{"compound": "alpha-aluminum(III) oxide", "system": "Mg_Al-Zr_Al associate, charge -1, spin 1/2, about C1 symmetry, nucleus: Zr with 6 O at 1.97 to 2.21 Å, part of the defect and with the most spin", "method": "HSE06", "remark": "hardly checked against measurements for such a metal; the orbital term is left out, and may be large; the isotropic part lacks core polarization", "axial ⁹¹Zr hyperfine coupling b (A∥ = a + 2b) [MHz]": 27.1}
{"compound": "trigonal Al3Pt2", "space_group": "P-3m1", "system": "free-standing 1.9 nm thick (10-10) film, 16-atomic-layer slab, Al termination on both surfaces, 300 K, current ∥ [1-210]", "method": "PBEsol on rescaled r2SCAN geometries", "remark": "not checked against measurements", "ballistic conductance per width (Fermi level shifted by -0.2 eV) [G₀/nm]": 11.0, "ballistic conductance per width (Fermi level shifted by -0.1 eV) [G₀/nm]": 10.3, "ballistic conductance per width (Fermi level shifted by +0.1 eV) [G₀/nm]": 8.75, "ballistic conductance per width (Fermi level shifted by +0.2 eV) [G₀/nm]": 8.67}